DFT results

Crystal, Symmetry, Case, Theory, Remark, Result
monoclinic Al7BN8, "Cm, monoclinic", "ruthenium dopant on a boron site (Ru_{B}), ordered alloy", DD-RSH-CAM, a charge may not be stable, "maximum stable charge state, q_max 3 e"
zinc-blende InAs, F-43m, Co on In's site, DD-RSH-CAM, a further charge may be stable; this method missed its lab check, "maximum stable charge state, q_max 0.00 e; q_min (lowest stable charge state) -1 e"
Ge-I, -, substitutional tantalum dopant (Ta_{Ge}), DD-RSH-CAM, a further charge may be stable; this method missed its lab check, "maximum stable charge state, q_max 1 e; q_min (lowest stable charge state) -1 e"
2H-AlN, -, platinum dopant on an aluminum site (Pt_{Al}), r2SCAN with HSE06 band edges, a charge may not be stable, "maximum stable charge state, q_max 3 e"
monoclinic HfO2, -, molybdenum interstitial (Mo_{i}), DD-RSH-CAM, a lower state may be missing; a further charge may be stable; the carriers may be the host's own; a charge may not be stable; this method missed its lab check, "maximum stable charge state, q_max 6 e"
molybdenite (MoS2), "P6_3/mmc, hexagonal", copper dopant on a molybdenum site (Cu_{Mo}), r2SCAN+rVV10 with HSE06 band edges, this method missed its lab check, "maximum stable charge state, q_max 0.00 e; q_min (lowest stable charge state) -2 e"
cubic AsIn4P3, "P-43m, cubic", "chlorine dopant on a phosphorus site (Cl_{P}), ordered alloy", DD-RSH-CAM, a further charge may be stable, "maximum stable charge state, q_max 2 e; q_min (lowest stable charge state) 0.00 e"
monoclinic YAl3N4 (yttrium aluminum nitride), "Cm, monoclinic", "molybdenum dopant on an aluminum site (Mo_{Al}), ordered alloy, Wyckoff position 2a, coordinated by 4 N at an average distance of 1.95 Å", DFT-HSE06, -, "maximum stable charge state, q_max 3 e; q_min (lowest stable charge state) -1 e"
4H-SiC, P63mc, "Ir on C's site, on the 2a site with 4 Si neighbours at a mean 1.89 Å", DD-RSH-CAM, a further charge may be stable, "maximum stable charge state, q_max 1 e; q_min (lowest stable charge state) -1 e"
α-Ga2O3, -, copper dopant on a gallium site (Cu_{Ga}), DD-RSH-CAM, the carriers may be the host's own; a charge may not be stable; this method missed its lab check, "maximum stable charge state, q_max 2 e"
polar orthorhombic O2Zr, -, indium dopant on a zirconium site (In_{Zr}), r2SCAN with HSE06 band edges, this method missed its lab check, "maximum stable charge state, q_max 1 e; q_min (lowest stable charge state) -1 e"
2H-S2W, "P6_3/mmc, hexagonal", iridium dopant on a tungsten site (Ir_{W}), DD-RSH-CAM, -, "maximum stable charge state, q_max 1 e; q_min (lowest stable charge state) -1 e"
trigonal FOY, -, ruthenium dopant on an yttrium site (Ru_{Y}), r2SCAN with HSE06 band edges, a further charge may be stable, "maximum stable charge state, q_max 3 e; q_min (lowest stable charge state) -3 e"
monoclinic As2Se3, -, "germanium dopant on a selenium site (Ge_{Se}), 4e Wyckoff site, 2 As neighbours, mean distance 2.43 Å", DD-RSH-CAM, -, "maximum stable charge state, q_max 2 e; q_min (lowest stable charge state) -2 e"
wurtzite CdS, "P6_3mc, hexagonal", iron interstitial (Fe_{i}), DFT-HSE06, a lower state may be missing; a further charge may be stable; this method missed its lab check, "maximum stable charge state, q_max 2 e; q_min (lowest stable charge state) 0.00 e"
ferroelectric LiNbO3, "R3c, rhombohedral", tantalum dopant on a niobium site (Ta_{Nb}), DFT-HSE06, the carriers may be the host's own; a charge may not be stable; a further charge may be stable, "maximum stable charge state, q_max 4 e"
cubic O3SrTi, -, yttrium dopant on a titanium site (Y_{Ti}), DD-RSH-CAM, a lower state may be missing; the carriers may be the host's own; a charge may not be stable; a further charge may be stable; this method missed its lab check, "maximum stable charge state, q_max 1 e"
2H-MoSe2, -, fluorine dopant on a selenium site (F_{Se}), DD-RSH-CAM, this method missed its lab check, "maximum stable charge state, q_max 1 e; q_min (lowest stable charge state) 0.00 e"
zincblende AsGa, -, sodium dopant on a gallium site (Na_{Ga}), DFT-HSE06, a further charge may be stable, "maximum stable charge state, q_max 0.00 e; q_min (lowest stable charge state) -2 e"
diamond cubic Si, "Fd-3m, cubic", substitutional niobium dopant (Nb_{Si}), DFT-HSE06, -, "maximum stable charge state, q_max 1 e; q_min (lowest stable charge state) -1 e"
rhombohedral Pb2ZrTiO6 (lead zirconium titanium oxide), "R3m, rhombohedral", "fluorine dopant on an oxygen site (F_{O}), site 9b, coordination 1 Ti + 1 Zr, d_avg = 2.05 Å", r2SCAN with HSE06 band edges, a further charge may be stable; this method missed its lab check, "maximum stable charge state, q_max 1 e; q_min (lowest stable charge state) 0.00 e"
monoclinic B4C, "Cm, monoclinic", arsenic interstitial (As_{i}), DFT-HSE06, a lower state may be missing; a charge may not be stable; a further charge may be stable; the guest may have taken a host atom's site; this method missed its lab check, "maximum stable charge state, q_max 3 e"
tetragonal BaTiO3, P4mm, Si on Ti's site, DD-RSH-CAM, the perfect host is probably unstable at 0 K; the carriers may be the host's own; a charge may not be stable, "maximum stable charge state, q_max 2 e"
GaAl7N8, Cm, "Fe on Al's site, an ordered alloy, on the 2a site with 4 N neighbours at a mean 1.90 Å", DD-RSH-CAM, this method missed its lab check, "maximum stable charge state, q_max 1 e; q_min (lowest stable charge state) -1 e"